Simulation summary

stepped Cl-covered Si(001)-(2×1) with SB steps of the rebonded type, reaction GeH2(g) + Cl* → GeH2Cl* (insertion in a surface bond) at a surface Si atom that is rebonded to a step, slab model with a 4.73 nm² lateral cell by HSE06-D3(BJ)//r2SCAN+rVV10 with a ωB97M-V cluster correction (remark: not checked against measurements) → activation barrier (from the adsorbed state) 1.37 eV, transition-state energy (relative to the separated reactants) 0.28 eV, reverse barrier 2.07 eV
α-cristobalite SiO2(101) with 4.9 single silanols per nm², reaction Ge-O-H* + HfCl4 → Ge-O-HfCl3* + HCl (next cycle's ligand exchange; following O-H* + GeCl4 → O-GeCl3* + HCl and then O-GeCl3* + H2O → O-GeCl2(OH)* + HCl and then O-GeCl2(OH)* + H2O → O-GeCl(OH)2* + HCl and then O-GeCl(OH)2* + H2O → O-Ge(OH)3* + HCl; the grafted Ge is bonded to one O of the surface), 1.63 nm² cell by HSE06-D3(BJ)//r2SCAN+rVV10 (remark: r2SCAN+rVV10 missed its lab check on barriers) → activation barrier (from the adsorbed state) 0.95 eV, transition-state energy (relative to the separated reactants) -0.54 eV, reverse barrier (from the adsorbed products) 0.25 eV, overall barrier (largest rise from any state to a later one, desorption included) 1.15 eV